DFT results

## As<sub>2</sub>Co<sub>2</sub>CuO<sub>8</sub>(001) (P-1), 18.7 Å thick layer
PBEsol results
largest local magnetic moment (spin contribution): 2.585 Bohr magnetons

## WMo4S10 (Cm), sheet, 1 layer
HSE06+D3(BJ) results
CBM depth below vacuum: 4.2 eV

## Ge<sub>2</sub>Si<sub>5</sub>Sn (Pmm2)
DD-r2SCANH results
calculated width of the largest electronic gap close to E<sub>F</sub>: 0.820 eV
calculated occupied-unoccupied gap: 0.820 eV

## Al<sub>9</sub>Ni<sub>2</sub> (P2<sub>1</sub>/c)
r²SCAN results
a-axis length: 6.145 Å
length of lattice vector b: 6.224 Å
c-axis length: 8.603 Å

## I<sub>2</sub>O<sub>2</sub>Sr<sub>2</sub>Zn, S-on-O substitution in a sheet, site fraction 1/8
HSE06 results
CBM depth below vacuum: 3.2 eV

## Ge<sub>5</sub>Si (R32), neutral interstitial Li atom, supercell of 48 atoms, under germanium-rich conditions
LDA results
remark: doubtful: it includes the strain energy of another functional's geometry
E<sub>f</sub>: -0.1 eV

## Al<sub>4</sub>As<sub>3</sub>B<sub>2</sub>N<sub>2</sub>P (P1)
LAK results
remark: doubtful: it includes the strain energy of another functional's geometry
formation energy: -0.5 eV per atom

## PtSi<sub>2</sub>Zr<sub>2</sub> (P4/mbm), Ir-on-Pt substitution, site fraction 1/6
HSE06 results
D(E) averaged from about 0.4 eV below to about 0.4 eV above E<sub>F</sub>: 0.315 states/eV per atom

## MgAgF4 (P21/c), (001) surface, 8.1 Å film
r2SCAN+SOC results
D(E) averaged from about 0.2 eV below to about 0.2 eV above E<sub>F</sub>: 0.730 states/eV per atom

## AlFe<sub>2</sub>Mo (Fm-3m)
PET-OMat-S (machine-learned potential) results
remark: not the ground state
volume per atom: 12 Å3/atom

## NbS<sub>4</sub>W (R3m), neutral Nb-on-W antisite (site 1 of 2), 36-atom supercell, referenced to the pure elements
optB88-vdW results
remark: doubtful: it includes the strain energy of another functional's geometry
E<sub>f</sub>: -0.8 eV

## SrMn2F6 (P-31m), neutral F vacancy, 27-atom cell
RS-DDH results
calculated width of the largest electronic gap close to E<sub>F</sub>: 3.432 eV
calculated occupied-unoccupied gap: 3.432 eV
M<sub>tot</sub> per cell: 29 Bohr magnetons
largest local magnetic moment (spin contribution): 4.484 Bohr magnetons